With B3LYP-D4/C-PCM with no outer waters, we obtain for the water-solvated [Cd(OH)$_{2}$(H$_{2}$O)$_{3}$] complex (distorted square pyramidal, S = 0) a bond length from Cd to hydroxide of 2.116 Å, a shortest bond length from Cd to water of 2.443 Å and a longest bond length from Cd to water of 2.519 Å.